Within r2SCAN+rVV10, a neutral S atom on Si's site in clean Si(001)-2×1, with its top layer of Ge (2.36 nm² cell) (remark: this method missed its lab check; may include the trapping of the dopant's carrier) is found to have a ΔE(9→2), negative when favorable of -1.68 eV, a ΔE_seg (L9 → L3, trough site between dimer rows), <0 favourable of -0.34 eV, a third-layer segregation energy under a dimer row, referenced to the ninth layer, negative if favourable of -1.19 eV and an energy change on moving the atom from the ninth to the fourth layer, between dimer rows of -0.30 eV.
Within rev-vdW-DF2//r2SCAN+rVV10, a neutral P atom on C's site in bare diamond(001) (2×1) surface (1.01 nm² cell) (remark: r2SCAN+rVV10 missed its lab check; a carrier lies partly on the slab's underside; a structure isn't fully relaxed; its electronic state is in doubt; the reference's carrier lies at the surface, so it depends on that one's depth) is found to have a ΔE(9→2), negative when favorable of -3.03 eV.
A neutral Se atom on Ge's site in Cl/Ge(001)-(2×1) (1.28 nm² cell) was studied in r2SCAN+rVV10 (remark: this method missed its lab check), where its ΔE(9→2), negative when favorable equals -0.43 eV, its ΔE_seg (L9 → L3, trough site between dimer rows), <0 favourable equals -0.14 eV, its energy change on moving the atom from the ninth to the fourth layer, between dimer rows equals -0.15 eV, its E(layer 4, under a dimer row) − E(layer 9) equals -0.01 eV, its E_seg(9→6), negative = favourable equals -0.01 eV and its ΔE_seg(9→1), site Cl lost to the gas phase as ½ Cl2, negative = favourable equals 0.14 eV.